Computed values

Task: estimate the r2SCAN result for monoclinic Fe<sub>7</sub>Hf<sub>2</sub> (#12).
Answer: heat of formation -0.14 eV/atom

Q: What does r2SCAN give for trigonal Bi<sub>2</sub>NdLi<sub>3</sub> (#164)?
A: The λ at the reflectance dip is 540 nm and the reflectance R(λ<sub>dip</sub>) is 39 %.

Task: estimate the r2SCAN result for monoclinic Ag<sub>2</sub>AsS<sub>2</sub> (#7).
Answer: elastic shear modulus 14.1 GPa, modulus of elasticity 38.3 GPa, Poisson ratio 0.36, theoretical density 5.48 g cm⁻³, bulk modulus under hydrostatic loading 44.9 GPa and universal anisotropic index 0.33
Experimentally, it has a density of 5.61 g/cm³ (dervillite).

Q: What does r2SCAN give for triclinic Ga (#2)?
A: The plasma frequency ω<sub>p</sub> is 10.70 eV, the root-mean-square Fermi velocity is 15.4 ×10⁵ m/s, the ρ·λ is 6.94 ×10⁻¹⁶ Ω m², the ħω_p,min is 10.02 eV, the highest plasma frequency ω<sub>p</sub> in any direction is 11.89 eV and the product of bulk resistivity and mean free path (ρ<sub>0λ</sub>) along the optimal axis is 5.88 ×10⁻¹⁶ Ω m².